Simulation summary

[r2SCAN ΔSCF on r2SCAN+rVV10 geometries] clean (001)-oriented monoclinic HfO2 surface, C atom (bonded to O and Co, and to O of the surface; one of 2 alike) of intact adsorbed CoCp(CO)2, surface coverage 0.95 nm⁻² (remark: not checked against measurements; the surface is metastable, as it has a lower form; a bond of the surface opens): initial-state part of the C 1s shift (relative to C bonded to O and Co in gaseous CoCp(CO)2) = 1.62 eV
[r2SCAN ΔSCF on r2SCAN+rVV10 geometries] bare MgO(100), C atom (bonded to O and Mo, and to O of the surface) of intact adsorbed Mo(CO)6, coverage 0.71 per nm² (remark: not checked against measurements; a bond of the surface opens): initial-state part of the C 1s shift (relative to C bonded to O and Mo in gaseous hexacarbonylmolybdenum) = -0.86 eV
[r2SCAN ΔSCF on r2SCAN+rVV10 geometries] fully NH-covered TiN(111), with NH on the N sites that continue the bulk lattice, C atom (in C6H18N3Zr; bonded to 3 H and N; one of 6 alike) of the adsorbed product of the step N-H* + Zr(NMe2)4 → N-Zr(NMe2)3* + HNMe2, surface coverage 1.08 nm⁻² (remark: not checked against measurements; an idealized termination; the product may have lower forms): initial-state part of the C 1s shift (relative to C bonded to 3 H and N in gaseous Zr(NMe2)4, a mean over 8 such atoms, after adding the adsorbate-free surface's work function) = -1.02 eV
[r2SCAN ΔSCF on r2SCAN+rVV10 geometries] (0001)-oriented β-Si3N4 with surface concentrations of 6.0 × 10¹⁴ NH2/cm² and 6.0 × 10¹⁴ NH/cm², C atom (in C4H12NSi; bonded to N and 3 C) of the adsorbed product of the step N-H* + SiH2(NHtBu)2 → N-SiH2(NHtBu)* + tBuNH2, surface coverage 0.67 nm⁻² (remark: not checked against measurements; the product may have lower forms): initial-state part of the C 1s shift (relative to C bonded to N and 3 C in gaseous SiH2(NHtBu)2) = -0.18 eV
[r2SCAN ΔSCF on r2SCAN+rVV10 geometries] amorphous SiO2 with a surface Si-CH3 density of 4.1 nm⁻², C atom (in a molecule with no bond to the surface; bonded to 3 H and Hf) of intact adsorbed Hf(MeCp)2Me(OMe), surface coverage 0.69 nm⁻² (remark: not checked against measurements; one small patch, and a learned potential made the glass): initial-state part of the C 1s shift (relative to C bonded to 3 H and Hf in gaseous Hf(MeCp)2Me(OMe)) = -0.16 eV, final-state (screening) part of the C 1s shift (relative to C bonded to 3 H and Hf in gaseous Hf(MeCp)2Me(OMe)) = -0.59 eV
[r2SCAN ΔSCF on r2SCAN+rVV10 geometries] adsorbate-free Al(111), C atom (bonded to 3 H and N; one of 6 alike) of intact adsorbed HfCp(NMe2)3, surface coverage 0.91 nm⁻² (remark: not checked against measurements): initial-state part of the C 1s shift (relative to C bonded to 3 H and N in gaseous HfCp(NMe2)3, after adding the adsorbate-free surface's work function) = 1.55 eV
[r2SCAN ΔSCF on r2SCAN+rVV10 geometries] bare cubic TaN(100), distorted, C atom (bonded to H, O and 2 C) of intact adsorbed AlMe2(OiPr), coverage 0.65 per nm² (remark: not checked against measurements; the thin slab distorts; the surface is metastable, as it has a lower form; the slab is probably too thin, so it may be 0.4 eV off): initial-state part of the C 1s shift (relative to C bonded to H, O and 2 C in gaseous AlMe2(OiPr), after adding the adsorbate-free surface's work function) = 0.71 eV
[r2SCAN ΔSCF on r2SCAN+rVV10 geometries] hydroxylated m-ZrO2(-111) slab with 4.5 bridge-bonded OH per nm² of surface, C atom (bonded to 2 O and C) of intact adsorbed tBuCOOH, surface coverage 0.75 nm⁻² (remark: not checked against measurements; at best metastable, as a reacted form is lower): initial-state part of the C 1s shift (relative to C bonded to 2 O and C in gaseous tBuCOOH) = 0.75 eV
[r2SCAN ΔSCF on r2SCAN+rVV10 geometries] bare Mo(110), C atom (bonded to 3 H and C; one of 2 alike) of intact adsorbed iPrOH, coverage 0.89 per nm² (remark: not checked against measurements): initial-state part of the C 1s shift (relative to C bonded to 3 H and C in gaseous iPrOH, a mean over 2 such atoms, after adding the adsorbate-free surface's work function) = 1.50 eV
[r2SCAN ΔSCF on r2SCAN+rVV10 geometries] Ru(0001), with a full layer of H in fcc hollows, C atom (bonded to 3 H and C; one of 2 alike) of intact adsorbed SiH3(NEt2), coverage 0.99 per nm² (remark: not checked against measurements): initial-state part of the C 1s shift (relative to C bonded to 3 H and C in gaseous SiH3(NEt2), after adding the adsorbate-free surface's work function) = 0.96 eV